tetragonal WNi2Si2 (I4/mmm) by SevenNet-l3i5 (machine-learned potential) → lowest optical phonon at the zone centre (negative if imaginary) -70.84 cm⁻¹
tetragonal NaBe4As3 (P4/mmm) by BEEF-vdW → lowest optical phonon at the zone centre (negative if imaginary) -194.8 cm⁻¹
cubic RhGe2 (Fm-3m) by vdW-DF3-opt2 → lowest optical phonon at the zone centre (negative if imaginary) 162.6 cm⁻¹
Ge2N2O (Cmc21), -2% uniaxial strain along [010] by PBEsol → lowest optical phonon at the zone centre (negative if imaginary) 136.5 cm⁻¹, mean electronic relative permittivity 4.127, long-wavelength refractive index (mean over directions) 2.031; vs experimental value: Ge2N2O (phase not stated): refractive index = 1.8 (film, GeO2 layer nitrided by long ammonia anneal)
KAu3S2 (R-3m) by vdW-DF-C09 → lowest optical phonon at the zone centre (negative if imaginary) 75.72 cm⁻¹
cubic ZrGa12 (Fm-3m) by PBEsol → lowest optical phonon at the zone centre (negative if imaginary) -84.94 cm⁻¹
orthorhombic YIn2Ga2P5 (Immm) by MACE-MPA-0 (machine-learned potential) → lowest optical phonon at the zone centre (negative if imaginary) -129.0 cm⁻¹
rhombohedral SrTiH4 (R-3m), at p = 6 GPa by PBEsol → lowest optical phonon at the zone centre (negative if imaginary) 128.4 cm⁻¹
cubic Cs2SiF6 (Fm-3m) by PBEsol → lowest optical phonon at the zone centre (negative if imaginary) 63.09 cm⁻¹, mean electronic relative permittivity 2.059, long-wavelength refractive index (mean over directions) 1.435, birefringence (extraordinary less ordinary index) 0.000; vs experimental value: refractive index = 1.391 (cubic, at 589 nm)
tetragonal YRh2Al2 (I4/mmm) by HSE06 → lowest optical phonon at the zone centre (negative if imaginary) 105.0 cm⁻¹
Ba3Mg3In2Ga (P-62m) by PET-OMAD-S (machine-learned potential) → lowest optical phonon at the zone centre (negative if imaginary) 39.68 cm⁻¹
tetragonal SrPt3B (P4mm) by PBEsol → lowest optical phonon at the zone centre (negative if imaginary) 94.21 cm⁻¹
cubic NiAuAgIn (F-43m) by MACE-MPA-0 (machine-learned potential) → lowest optical phonon at the zone centre (negative if imaginary) 89.59 cm⁻¹
monoclinic Sr2HfSe4 (P21/m) by PET-OMat-S (machine-learned potential) → lowest optical phonon at the zone centre (negative if imaginary) -37.73 cm⁻¹
tetragonal S (I4/mmm) by rVV10 → lowest optical phonon at the zone centre (negative if imaginary) 184.6 cm⁻¹
tetragonal TiCu2Al (P4/mmm) by HSE06 → lowest optical phonon at the zone centre (negative if imaginary) 139.5 cm⁻¹